PBE run on Pb2Sn2Se5S, sheet finished: electronic DOS in a window of about ±0.4 eV centered on the Fermi energy = 0.333 states/eV per atom
PBEsol run on trigonal MgCdZn₂O₄ (space group P3m1, #156), neutral missing Mg atom (v_Mg), 32-atom supercell, elemental reference states finished: ΔEf = 8.22 eV